{"compound": "manganosite (MnO)", "measured": "shear modulus 68.1 GPa (manganosite, single crystal, 298 K, Hill average from single-crystal moduli), Young's modulus 173 GPa (cubic, 293 K, polycrystal average from single-crystal data), Poisson's ratio 0.299 (rock salt, single crystal, 296 K, Hill average from single-crystal constants, ultrasonic pulse), density 5.43 g/cm³ (293 K), bulk modulus 144 GPa (298 K, isothermal)", "method": "r2SCAN+U", "shear modulus [GPa]": 68.1, "Young's modulus [GPa]": 179, "Poisson ratio": 0.31, "density [g/cm³]": 5.38, "hydrostatic bulk modulus [GPa]": 161, "universal anisotropy index": 0.13}
{"compound": "Sc4Rh2Pd3", "space_group": "P-3m1", "method": "r2SCAN", "shear modulus [GPa]": 30.7, "Young's modulus [GPa]": 85.4, "Poisson ratio": 0.39, "density [g/cm³]": 7.71, "hydrostatic bulk modulus [GPa]": 132, "universal anisotropy index": 3.2}
{"compound": "GaP3O9", "space_group": "Cc", "method": "r2SCAN", "shear modulus [GPa]": 53.9, "Young's modulus [GPa]": 129, "Poisson ratio": 0.19, "density [g/cm³]": 3.26, "hydrostatic bulk modulus [GPa]": 67.6, "universal anisotropy index": 0.25}
{"compound": "V2FePd6", "space_group": "Fmmm", "method": "r2SCAN", "shear modulus [GPa]": 72.2, "Young's modulus [GPa]": 190, "Poisson ratio": 0.32, "density [g/cm³]": 10.2, "hydrostatic bulk modulus [GPa]": 173, "universal anisotropy index": 1.0}